DFT results

- NaLiPaTe3 (space group Cmcm): hybrid DFT (HSE06) computed direct band gap 2.27 eV
- C7H9Br4NTi (space group Aea2): hybrid DFT (HSE06) computed direct band gap 3.31 eV, computed Eg (with SOC) 3.26 eV
- Tm2O2(CN2) (space group P-3m1): hybrid DFT (HSE06) (remark: 4f levels left out) computed direct band gap 5.27 eV
- C11H14Cl3NO3 (space group P21): r2SCAN+rVV10 computed direct band gap 4.41 eV
- IrZr2CaO8 (space group Cmmm): hybrid DFT (HSE06) computed direct band gap 1.73 eV
- Ga3AsS3 (space group Cm): GW (G0W0 from r2SCAN) computed direct band gap 2.26 eV, Z_VBM 0.77, quasi-particle pole strength at the conduction band bottom 0.80, computed Eg (with SOC) 2.11 eV, computed spin-orbit-corrected direct band-gap energy 2.26 eV
- Al2Ca2O5 (space group Ima2): hybrid DFT (HSE06) computed direct band gap 5.30 eV, computed Eg (with SOC) 5.30 eV
- SmKS2 (space group R-3m): hybrid DFT (HSE06) (remark: 4f levels left out) computed direct band gap 3.75 eV
- CdH2SCl2 (space group Cmc21): hybrid DFT (HSE06) computed direct band gap 4.84 eV, computed Eg (with SOC) 4.73 eV
- W2NiLa2Ra2O12 (space group R-3m): r2SCAN+U computed direct band gap 3.23 eV, computed Eg (with SOC) 3.18 eV
- BiNaGeCl6 (space group P42nm): r2SCAN+rVV10 computed direct band gap 3.03 eV, computed Eg (with SOC) 2.07 eV
- double perovskite ErBa2SbO6: hybrid DFT (HSE06) (remark: 4f levels left out) computed direct band gap 5.57 eV, computed Eg (with SOC) 5.56 eV, computed spin-orbit-corrected direct band-gap energy 5.56 eV
- SnTl2F6 (space group P-3m1): hybrid DFT (HSE06) computed direct band gap 5.55 eV, computed Eg (with SOC) 5.35 eV, computed spin-orbit-corrected direct band-gap energy 5.41 eV
- RuFeV2As2 (space group Pm): hybrid DFT (HSE06) computed direct band gap 1.22 eV, computed Eg (with SOC) 1.22 eV
- SrInNbO5 (space group C2/c): DFT (r2SCAN) computed direct band gap 3.18 eV
- Zn3HgO4 (space group Pmn21): hybrid DFT (HSE06) computed direct band gap 1.23 eV, computed Eg (with SOC) 1.22 eV, computed spin-orbit-corrected direct band-gap energy 1.22 eV
- PuYBa2S6 (space group P21/c): r2SCAN+rVV10 computed direct band gap 0.90 eV, computed Eg (with SOC) 0.87 eV
- Ga5As3Se3 (space group Pmm2): hybrid DFT (HSE06) computed direct band gap 1.47 eV, computed Eg (with SOC) 1.46 eV [experiment: Ga2.5As1.5Se1.5 (alloy, sphalerite, F-43m): band gap 1.6 eV (conductivity and Hall vs temperature)]
- CuSrTeF (space group P4/nmm): hybrid DFT (HSE06) computed direct band gap 2.54 eV, computed Eg (with SOC) 2.33 eV, computed spin-orbit-corrected direct band-gap energy 2.33 eV
- K2FeCl2F2 (space group C2/m): hybrid DFT (HSE06) computed direct band gap 4.54 eV
- Rb2HgSnSe4 (space group I-42m): hybrid DFT (HSE06) computed direct band gap 2.44 eV, computed Eg (with SOC) 2.31 eV, computed spin-orbit-corrected direct band-gap energy 2.31 eV
- Ho2CeK3S6 (space group C2/m): hybrid DFT (HSE06) (remark: 4f levels left out) computed direct band gap 2.94 eV
- Eu4OBr6 (space group P63mc): hybrid DFT (HSE06) computed direct band gap 3.16 eV
- MnSr5N5 (space group C2/m): hybrid DFT (HSE06) computed direct band gap 0.54 eV